formula & symmetry & system & functional & result \\
\hline
Ru$_2$Mo$_3$N$_5$ & No. 187 & - & TM & average DOS within approximately ±0.2 eV of the Fermi level 0.635 states/eV per atom \\
SnGe$_4$C & No. 119 & under 3 GPa & LDA & average DOS within approximately ±0.2 eV of the Fermi level 0.151 states/eV per atom \\
CuLi & No. 221 & - & HSE06 & average DOS within approximately ±0.2 eV of the Fermi level 0.256 states/eV per atom \\
Ga$_2$NAs & No. 156 & -0.5% biaxial strain parallel to (0001) & HISS & average DOS within approximately ±0.2 eV of the Fermi level 0.069 states/eV per atom; E$_{strain}$ 0.623 meV atom⁻¹; mean in-plane normal stress in the tension-positive convention -1.206 GPa \\
SrPt$_2$Zn$_3$ & No. 191 & - & HSE06 & average DOS within approximately ±0.2 eV of the Fermi level 0.322 states/eV per atom; G$_{VRH}$ 42.14 GPa; Young's modulus (Voigt–Reuss–Hill average) 110.3 GPa; C$_{11}$ 133.5 GPa; C$_{12}$ 51.60 GPa; C$_{13}$ 83.08 GPa \\
TiCu2Sn & P4/mmm & - & r2SCAN+rVV10 & average DOS within approximately ±0.2 eV of the Fermi level 0.678 states/eV per atom; Fermi-surface average of v$_F$ 3.511 10⁵ m/s \\
Zr2TiHfN4 & I4/mmm & - & rev-vdW-DF2 & average DOS within approximately ±0.2 eV of the Fermi level 0.355 states/eV per atom \\
face-centered cubic Ag & - & -0.75% biaxial strain parallel to (110) & SCC-DFTB (tight binding) & average DOS within approximately ±0.2 eV of the Fermi level 0.336 states/eV per atom; Fermi-surface average of v$_F$ 11.71 10⁵ m/s; E$_{strain}$ 0.753 meV atom⁻¹; mean in-plane normal stress in the tension-positive convention -0.875 GPa \\
ZrCu$_2$In & No. 47 & - & GGA-PBEsol & average DOS within approximately ±0.2 eV of the Fermi level 0.558 states/eV per atom; Fermi-surface average of v$_F$ 5.634 10⁵ m/s; G$_{VRH}$ 35.22 GPa; Young's modulus (Voigt–Reuss–Hill average) 95.90 GPa; orientationally averaged unscreened plasma frequency 5.795 eV; orientationally averaged ρλ figure of merit 9.534 10⁻¹⁶ Ω m² \\
CaIr$_2$Ge$_2$ & No. 139 & - & r²SCAN & average DOS within approximately ±0.2 eV of the Fermi level 0.255 states/eV per atom \\
Au$_2$Ni$_3$ & No. 139 & under 3 GPa & PBEsol+SOC & average DOS within approximately ±0.2 eV of the Fermi level 1.218 states/eV per atom; maximum local spin moment 0.493 Bohr magnetons; max. abs. orbital moment on a single atom 0.038 Bohr magnetons \\
PtAg$_5$ & No. 187 & - & SCAN & average DOS within approximately ±0.2 eV of the Fermi level 0.316 states/eV per atom \\